F-43m GaSb with [Be_Ga] = 1.1×10²¹ cm⁻³ (6.25% of Ga sites), periodic array of neutral dopants, at the undoped r2SCAN+rVV10 lattice, no spin-orbit coupling
functional: r2SCAN
remark: the same calculation in HSE06 missed its lab check
increase in the optical gap ΔE_g,opt: 0.789 eV
m*_h,opt: 0.353 m_e
plasma energy E_p without background dielectric screening: 2.07 eV

F-43m CdTe containing 4.5×10²⁰ cm⁻³ of Sb_Te defects (3.12% of Te sites), periodic array of neutral dopants, at the undoped r2SCAN+rVV10 lattice, no spin-orbit coupling
functional: LAK on r2SCAN geometries
remark: the same calculation in HSE06 missed its lab check
increase in the optical gap ΔE_g,opt: 0.118 eV

I-doped cubic ZnS (F-43m) with 1.56% of the S sites substituted (4.0×10²⁰ cm⁻³), periodic array of neutral dopants, at the undoped r2SCAN lattice, no spin-orbit coupling
functional: r2SCAN
remark: the same calculation in HSE06 missed its lab check
ΔE_BM (pristine host, rigid-band model, equal electron density): 0.794 eV
optical effective mass for the same electron doping modeled by a rigid Fermi-level shift in the undoped host: 0.360 m_e
rigid-band unscreened plasma energy of the pristine host at equal electron density: 1.24 eV

InSb (F-43m) with Ge on 3.12% of the In sites (4.5×10²⁰ cm⁻³), periodic array of neutral dopants, at the undoped r2SCAN+rVV10 lattice, no spin-orbit coupling
functional: TASK on r2SCAN geometries
remark: the same calculation in HSE06 missed its lab check
ΔE_BM (pristine host, rigid-band model, equal electron density): 1.089 eV
optical effective mass for the same electron doping modeled by a rigid Fermi-level shift in the undoped host: 0.192 m_e
rigid-band unscreened plasma energy of the pristine host at equal electron density: 1.80 eV

wurtzite-structure CdSe (P6₃mc) with an Cl concentration of 1.1×10²¹ cm⁻³, i.e. 6.25% of the Se replaced, periodic array of neutral dopants, at the undoped r2SCAN+rVV10 lattice, no spin-orbit coupling
functional: r2SCAN
remark: the same calculation in HSE06 missed its lab check
ΔE_BM (pristine host, rigid-band model, equal electron density): 1.556 eV
optical effective mass for the same electron doping modeled by a rigid Fermi-level shift in the undoped host: 0.470 m_e
rigid-band unscreened plasma energy of the pristine host at equal electron density: 1.80 eV

F-43m InSb containing 9.0×10²⁰ cm⁻³ of Se_Sb defects (6.25% of Sb sites), periodic array of neutral dopants, at the undoped r2SCAN+rVV10 lattice, no spin-orbit coupling
functional: TASK on r2SCAN geometries
remark: the same calculation in HSE06 missed its lab check
ΔE_BM (pristine host, rigid-band model, equal electron density): 1.219 eV
optical effective mass for the same electron doping modeled by a rigid Fermi-level shift in the undoped host: 0.215 m_e
rigid-band unscreened plasma energy of the pristine host at equal electron density: 2.40 eV

F-43m ZnSe with [Na_Zn] = 1.4×10²¹ cm⁻³ (6.25% of Zn sites), periodic array of neutral dopants, at the undoped r2SCAN lattice, no spin-orbit coupling
functional: LAK on r2SCAN geometries
remark: the same calculation in HSE06 missed its lab check
increase in the optical gap ΔE_g,opt: 0.470 eV
m*_h,opt: 0.886 m_e
plasma energy E_p without background dielectric screening: 1.46 eV

MgZnO2 (Pmc2₁) with 6.25% Ga substitution for Zn (1.3×10²¹ cm⁻³), ordered alloy, periodic array of neutral dopants, at the undoped r2SCAN lattice, no spin-orbit coupling
functional: LAK on r2SCAN geometries
remark: the same calculation in HSE06 missed its lab check
ΔE_BM (pristine host, rigid-band model, equal electron density): 1.094 eV
optical effective mass for the same electron doping modeled by a rigid Fermi-level shift in the undoped host: 0.505 m_e
rigid-band unscreened plasma energy of the pristine host at equal electron density: 1.90 eV